Computed values

When a (100)-oriented Al₂InAs₂Sb surface (space group I4̄m2) (film thickness 6.3 Å) is calculated with DFT-PBEsol, the calculated band gap is 0.00 eV.

When chalcopyrite zinc silicon arsenide is calculated with DFT-HSE06, the calculated band gap is 1.82 eV. In the lab, it shows a band gap of 1.7 eV (chalcopyrite, 300 K, direct).

When AlZn₂Y₄Mg (space group R3̄m) is calculated with HSEsol, the calculated band gap is 0.00 eV.

We ran PBE0 on LaPSe (space group Pnma) and found that its calculated band gap is 1.53 eV.